{"compound": "RaCoCm2S5", "space_group": "I4/mcm", "method": "r²SCAN", "Co spin moment magnitude (with SOC) [Bohr magnetons]": 2.28, "abs(m_s) on Cm (SOC) [Bohr magnetons]": 6.54}
{"compound": "KLaPuCl6", "space_group": "P-31c", "method": "r2SCAN+U", "Pu spin moment magnitude (with SOC) [Bohr magnetons]": 5.25, "total spin mag. moment incl. SO coupling [μB per formula unit]": 5.86}
{"compound": "Tl4Ce3PuSe8", "space_group": "R-3m", "method": "r2SCAN+rVV10", "Ce spin moment magnitude (with SOC) [Bohr magnetons]": 1.00, "Pu spin moment magnitude (with SOC) [Bohr magnetons]": 4.67, "total spin mag. moment incl. SO coupling [μB per formula unit]": 7.83}
{"compound": "MnPd12Pt3", "space_group": "P4/mmm", "method": "r²SCAN", "Mn spin moment magnitude (with SOC) [Bohr magnetons]": 4.19, "Pt spin moment magnitude (with SOC) [Bohr magnetons]": 0.19, "total spin mag. moment incl. SO coupling [μB per formula unit]": 7.51}
{"compound": "Na4MnTeO6", "space_group": "C2", "method": "r2SCAN+U", "Mn spin moment magnitude (with SOC) [Bohr magnetons]": 4.26}
{"compound": "Tl3Mn2PaSe6", "space_group": "C2/m", "method": "r2SCAN+rVV10", "Mn spin moment magnitude (with SOC) [Bohr magnetons]": 4.38}
{"compound": "Ca2NpVO6", "space_group": "P2_1/c", "method": "r2SCAN+U", "Np spin moment magnitude (with SOC) [Bohr magnetons]": 1.76, "V spin moment magnitude (with SOC) [Bohr magnetons]": 1.48, "total spin mag. moment incl. SO coupling [μB per formula unit]": 3.88}
{"compound": "PaFe3B", "space_group": "Pm-3m", "method": "r²SCAN", "Pa spin moment magnitude (with SOC) [Bohr magnetons]": 0.61, "Fe spin moment magnitude (with SOC) [Bohr magnetons]": 1.07, "total spin mag. moment incl. SO coupling [μB per formula unit]": 2.00}
{"compound": "Tl3NpI2Br6", "space_group": "C2/m", "method": "r2SCAN+U", "Np spin moment magnitude (with SOC) [Bohr magnetons]": 2.85, "I spin moment magnitude (with SOC) [Bohr magnetons]": 0.01}
{"compound": "Co2FeSnO6", "space_group": "R3", "method": "r2SCAN+U", "Fe spin moment magnitude (with SOC) [Bohr magnetons]": 3.97, "total spin mag. moment incl. SO coupling [μB per formula unit]": 2.00}
{"compound": "Eu2Sc2Sn2O", "space_group": "I4/mmm", "method": "r²SCAN", "Eu spin moment magnitude (with SOC) [Bohr magnetons]": 6.71, "total spin mag. moment incl. SO coupling [μB per formula unit]": 13.87}
{"compound": "Cu3Ir4O12", "space_group": "Im-3", "method": "r2SCAN+U", "Cu spin moment magnitude (with SOC) [Bohr magnetons]": 0.62, "O spin moment magnitude (with SOC) [Bohr magnetons]": 0.09, "total spin mag. moment incl. SO coupling [μB per formula unit]": 3.55}
{"compound": "Ta4FePt", "space_group": "P4/mcc", "method": "r²SCAN", "Fe spin moment magnitude (with SOC) [Bohr magnetons]": 1.39, "total spin mag. moment incl. SO coupling [μB per formula unit]": 0.79}
{"compound": "FeRhIr3", "space_group": "P-1", "method": "r²SCAN", "Fe spin moment magnitude (with SOC) [Bohr magnetons]": 3.21}
{"compound": "CuMg2TeO6", "space_group": "P1", "method": "r2SCAN+U", "Cu spin moment magnitude (with SOC) [Bohr magnetons]": 0.72}
{"compound": "RbNpNbO6", "space_group": "Imma", "method": "r2SCAN+U", "Np spin moment magnitude (with SOC) [Bohr magnetons]": 0.97}
{"compound": "Y2VPt3Si4", "space_group": "P-4m2", "method": "r²SCAN", "V spin moment magnitude (with SOC) [Bohr magnetons]": 1.84}
{"compound": "RbMnIO6", "space_group": "P312", "method": "r²SCAN", "Mn spin moment magnitude (with SOC) [Bohr magnetons]": 2.48}
{"compound": "Nb2FePt", "space_group": "P4/mmm", "method": "r²SCAN", "Fe spin moment magnitude (with SOC) [Bohr magnetons]": 1.93, "total spin mag. moment incl. SO coupling [μB per formula unit]": 1.43}
{"compound": "Fe2CoIr9", "space_group": "P4/mmm", "method": "r²SCAN", "Fe spin moment magnitude (with SOC) [Bohr magnetons]": 3.22, "Co spin moment magnitude (with SOC) [Bohr magnetons]": 2.07}
{"compound": "NiPd4Au2", "space_group": "Cmmm", "method": "r²SCAN", "Ni spin moment magnitude (with SOC) [Bohr magnetons]": 1.12}
{"compound": "filled skutterudite YbFe4P12", "method": "r²SCAN", "Yb spin moment magnitude (with SOC) [Bohr magnetons]": 0.29, "Fe spin moment magnitude (with SOC) [Bohr magnetons]": 0.34, "total spin mag. moment incl. SO coupling [μB per formula unit]": 1.56}
{"compound": "Cs2PaPuS4", "space_group": "P2/m", "method": "r2SCAN+rVV10", "Pa spin moment magnitude (with SOC) [Bohr magnetons]": 0.97, "Pu spin moment magnitude (with SOC) [Bohr magnetons]": 4.75, "total spin mag. moment incl. SO coupling [μB per formula unit]": 6.74}
{"compound": "CsMgNpF6", "space_group": "Imma", "method": "r2SCAN+U", "Np spin moment magnitude (with SOC) [Bohr magnetons]": 3.36}